Ca5Au2Ga (I4/mcm); r2SCAN; bare Drude plasma energy 2.59 eV; lowest-energy plasmon 10.55 eV; localized surface plasmon resonance quality factor −ε1/ε2 at 633 nm 0.78; solar absorptivity of the opaque material 34 %; visible transmittance T_vis at a film thickness of 10 nm 38 %; hyperbolic window width 0.00 eV
Sr2Cu4ZnGa3 (P-4m2); r2SCAN; bare Drude plasma energy 5.20 eV; lowest bare plasma energy over all polarisations 4.61 eV; lowest-energy plasmon 11.96 eV; localized surface plasmon resonance quality factor −ε1/ε2 at 633 nm 0.76; solar absorptivity of the opaque material 29 %; visible transmittance T_vis at a film thickness of 10 nm 31 %
SrLaBi (I4/mmm); r2SCAN+rVV10; bare Drude plasma energy 3.06 eV; lowest bare plasma energy over all polarisations 0.73 eV; lowest-energy plasmon 10.72 eV; solar absorptivity of the opaque material 58 %; visible transmittance T_vis at a film thickness of 10 nm 39 %; hyperbolic window width 0.36 eV
SrAu4Ga (Cmcm); r2SCAN; bare Drude plasma energy 5.05 eV; lowest bare plasma energy over all polarisations 4.17 eV; lowest-energy plasmon 11.44 eV; localized surface plasmon resonance quality factor −ε1/ε2 at 633 nm 1.0; solar absorptivity of the opaque material 27 %; visible transmittance T_vis at a film thickness of 10 nm 29 %
SrRh3Sn2 (P6/mmm); r2SCAN; bare Drude plasma energy 4.48 eV; lowest bare plasma energy over all polarisations 2.55 eV; lowest-energy plasmon 13.61 eV; localized surface plasmon resonance quality factor −ε1/ε2 at 633 nm 0.62; solar absorptivity of the opaque material 40 %; visible transmittance T_vis at a film thickness of 10 nm 37 %
LuPd5As (P4/mmm); r2SCAN; bare Drude plasma energy 3.11 eV; lowest bare plasma energy over all polarisations 2.99 eV; localized surface plasmon resonance quality factor −ε1/ε2 at 633 nm 0.07; solar absorptivity of the opaque material 43 %; visible transmittance T_vis at a film thickness of 10 nm 19 %; hyperbolic window width 0.00 eV
Ba3YTe4 (Cmmm); r2SCAN+rVV10; bare Drude plasma energy 2.82 eV; lowest bare plasma energy over all polarisations 2.71 eV; lowest-energy plasmon 1.15 eV; onset of interband transitions 0.54 eV; optical transparency window width ΔE above the plasmon 1.53 eV; solar absorptivity of the opaque material 75 %
MgPt7Sb2P2 (I4/mmm); r2SCAN; bare Drude plasma energy 4.28 eV; lowest bare plasma energy over all polarisations 3.25 eV; lowest-energy plasmon 17.00 eV; solar absorptivity of the opaque material 37 %; visible transmittance T_vis at a film thickness of 10 nm 16 %; hyperbolic window width 0.00 eV
CaY4Se5 (R-3m); r2SCAN; bare Drude plasma energy 3.78 eV; lowest bare plasma energy over all polarisations 1.86 eV; lowest-energy plasmon 2.44 eV; optical transparency window width ΔE above the plasmon 0.00 eV; localized surface plasmon resonance quality factor −ε1/ε2 at 633 nm 2.1; solar absorptivity of the opaque material 38 %
Ag2Au2Ga3 (C2/m); r2SCAN; bare Drude plasma energy 5.74 eV; lowest bare plasma energy over all polarisations 4.31 eV; lowest-energy plasmon 11.77 eV; localized surface plasmon resonance quality factor −ε1/ε2 at 633 nm 0.56; solar absorptivity of the opaque material 29 %; visible transmittance T_vis at a film thickness of 10 nm 18 %
HfZrCu2Ga2 (P-6m2); r2SCAN; bare Drude plasma energy 2.71 eV; lowest bare plasma energy over all polarisations 2.03 eV; lowest-energy plasmon 14.19 eV; solar absorptivity of the opaque material 47 %; visible transmittance T_vis at a film thickness of 10 nm 28 %; hyperbolic window width 0.00 eV
Mg2AlB6 (Pbam); r2SCAN; bare Drude plasma energy 4.99 eV; lowest bare plasma energy over all polarisations 2.67 eV; lowest-energy plasmon 2.75 eV; onset of interband transitions 3.85 eV; optical transparency window width ΔE above the plasmon 1.10 eV; localized surface plasmon resonance quality factor −ε1/ε2 at 633 nm 0.00
MgPd2As (Cmcm); r2SCAN; bare Drude plasma energy 4.54 eV; lowest bare plasma energy over all polarisations 3.78 eV; lowest-energy plasmon 16.07 eV; localized surface plasmon resonance quality factor −ε1/ε2 at 633 nm 0.24; solar absorptivity of the opaque material 41 %; visible transmittance T_vis at a film thickness of 10 nm 35 %
Sc3Pd4P4 (Immm); r2SCAN; bare Drude plasma energy 2.74 eV; lowest bare plasma energy over all polarisations 1.46 eV; lowest-energy plasmon 17.56 eV; solar absorptivity of the opaque material 52 %; visible transmittance T_vis at a film thickness of 10 nm 26 %; hyperbolic window width 0.18 eV
Zr6CuAg (I4/mmm); r2SCAN; bare Drude plasma energy 3.32 eV; lowest bare plasma energy over all polarisations 2.82 eV; lowest-energy plasmon 15.83 eV; localized surface plasmon resonance quality factor −ε1/ε2 at 633 nm 0.44; solar absorptivity of the opaque material 36 %; visible transmittance T_vis at a film thickness of 10 nm 23 %
Sc4Pd5Al (P4/mmm); r2SCAN; bare Drude plasma energy 5.39 eV; lowest bare plasma energy over all polarisations 3.84 eV; lowest-energy plasmon 11.37 eV; localized surface plasmon resonance quality factor −ε1/ε2 at 633 nm 0.69; solar absorptivity of the opaque material 37 %; visible transmittance T_vis at a film thickness of 10 nm 50 %
V3PtBe8 (P3m1); r2SCAN; bare Drude plasma energy 1.56 eV; lowest bare plasma energy over all polarisations 1.48 eV; lowest-energy plasmon 20.59 eV; solar absorptivity of the opaque material 44 %; visible transmittance T_vis at a film thickness of 10 nm 19 %; hyperbolic window width 0.00 eV
Au8Ga (Immm); r2SCAN; bare Drude plasma energy 7.10 eV; lowest bare plasma energy over all polarisations 6.88 eV; localized surface plasmon resonance quality factor −ε1/ε2 at 633 nm 2.3; solar absorptivity of the opaque material 22 %; visible transmittance T_vis at a film thickness of 10 nm 48 %; hyperbolic window width 0.00 eV
Ag7Se (Fm-3m); r2SCAN; bare Drude plasma energy 4.99 eV; localized surface plasmon resonance quality factor −ε1/ε2 at 633 nm 1.3; solar absorptivity of the opaque material 31 %; visible transmittance T_vis at a film thickness of 10 nm 35 %; average interband ε₂ between 800 and 2500 nm 46
Y4BiS2 (Cmcm); r2SCAN+rVV10; bare Drude plasma energy 2.19 eV; lowest bare plasma energy over all polarisations 1.84 eV; lowest-energy plasmon 14.09 eV; localized surface plasmon resonance quality factor −ε1/ε2 at 633 nm 0.07; solar absorptivity of the opaque material 51 %; visible transmittance T_vis at a film thickness of 10 nm 43 %
La2NiCu3Ge4 (P-4m2); r2SCAN; bare Drude plasma energy 4.33 eV; lowest bare plasma energy over all polarisations 3.36 eV; lowest-energy plasmon 14.64 eV; localized surface plasmon resonance quality factor −ε1/ε2 at 633 nm 0.08; solar absorptivity of the opaque material 42 %; visible transmittance T_vis at a film thickness of 10 nm 29 %
Ba4PdAu2 (C2/m); r2SCAN; bare Drude plasma energy 2.31 eV; lowest bare plasma energy over all polarisations 2.08 eV; lowest-energy plasmon 7.00 eV; localized surface plasmon resonance quality factor −ε1/ε2 at 633 nm 0.52; solar absorptivity of the opaque material 50 %; visible transmittance T_vis at a film thickness of 10 nm 55 %
La4SbNSe2 (Cmcm); r2SCAN+rVV10; bare Drude plasma energy 2.09 eV; lowest bare plasma energy over all polarisations 1.41 eV; lowest-energy plasmon 11.71 eV; solar absorptivity of the opaque material 66 %; visible transmittance T_vis at a film thickness of 10 nm 55 %; hyperbolic window width 0.00 eV
LaMgZn4 (P6/mmm); r2SCAN; bare Drude plasma energy 4.74 eV; lowest bare plasma energy over all polarisations 3.66 eV; lowest-energy plasmon 12.50 eV; localized surface plasmon resonance quality factor −ε1/ε2 at 633 nm 0.03; solar absorptivity of the opaque material 37 %; visible transmittance T_vis at a film thickness of 10 nm 23 %
BaYPt2P2 (P-3m1); r2SCAN; bare Drude plasma energy 3.88 eV; lowest bare plasma energy over all polarisations 0.65 eV; lowest-energy plasmon 13.29 eV; localized surface plasmon resonance quality factor −ε1/ε2 at 633 nm 0.18; solar absorptivity of the opaque material 50 %; visible transmittance T_vis at a film thickness of 10 nm 50 %
Ca2IrCuN (P4/mmm); r2SCAN; bare Drude plasma energy 4.77 eV; lowest bare plasma energy over all polarisations 2.96 eV; lowest-energy plasmon 13.73 eV; localized surface plasmon resonance quality factor −ε1/ε2 at 633 nm 0.39; solar absorptivity of the opaque material 43 %; visible transmittance T_vis at a film thickness of 10 nm 37 %
La2PdGa12 (P4/nbm); r2SCAN; bare Drude plasma energy 3.81 eV; lowest bare plasma energy over all polarisations 2.22 eV; lowest-energy plasmon 13.87 eV; solar absorptivity of the opaque material 37 %; visible transmittance T_vis at a film thickness of 10 nm 16 %; hyperbolic window width 0.00 eV
Y2Pd3GaGe4 (P-4m2); r2SCAN; bare Drude plasma energy 4.08 eV; lowest bare plasma energy over all polarisations 2.32 eV; lowest-energy plasmon 15.23 eV; solar absorptivity of the opaque material 44 %; visible transmittance T_vis at a film thickness of 10 nm 25 %; hyperbolic window width 0.00 eV
Fe5Ni2 (I4/mmm); r2SCAN; bare Drude plasma energy 6.23 eV; lowest bare plasma energy over all polarisations 5.81 eV; localized surface plasmon resonance quality factor −ε1/ε2 at 633 nm 0.23; solar absorptivity of the opaque material 36 %; visible transmittance T_vis at a film thickness of 10 nm 21 %; average interband ε₂ between 800 and 2500 nm 25
Cu3Au12Al (P4/mmm); r2SCAN; bare Drude plasma energy 6.92 eV; lowest bare plasma energy over all polarisations 6.64 eV; localized surface plasmon resonance quality factor −ε1/ε2 at 633 nm 2.3; solar absorptivity of the opaque material 23 %; visible transmittance T_vis at a film thickness of 10 nm 50 %; hyperbolic window width 0.00 eV
Cu5Ga (R32); r2SCAN; bare Drude plasma energy 7.75 eV; lowest bare plasma energy over all polarisations 7.47 eV; lowest-energy plasmon 13.41 eV; localized surface plasmon resonance quality factor −ε1/ε2 at 633 nm 2.0; solar absorptivity of the opaque material 22 %; visible transmittance T_vis at a film thickness of 10 nm 36 %
La3Rh3Ga2 (Cmcm); r2SCAN; bare Drude plasma energy 2.59 eV; lowest bare plasma energy over all polarisations 1.66 eV; lowest-energy plasmon 12.80 eV; solar absorptivity of the opaque material 41 %; visible transmittance T_vis at a film thickness of 10 nm 24 %; hyperbolic window width 0.00 eV